Simulation summary

monoclinic HfO2 [P21/c], Lu on Hf's site next to Ti on Hf's site, charge +2, spin 3/2, about C1 symmetry, nucleus: O with 1 Ti at 1.83 Å, 1 Lu at 2.27 Å and 1 Hf at 2.32 Å, 2.55 Å from the atom with the most spin by r²SCAN on HSE06 geometries => net spin on the atom (in its Voronoi cell) 0.237 electrons